Simulation summary

[DFT (PBEsol)] Ti-for-Ni substitution at the fluorite NiSi2 Σ3 (111)[1-10] STGB, solute coverage of one atom per 0.88 nm² (remark: not checked against measurements; a lower, rearranged form isn't counted; the solute relaxes over 1 Å off that site): segregation energy from its most stable form, off the lattice sites beside an empty Ni site, in bulk NiSi2 (negative if bound) (most stable site) = -0.71 eV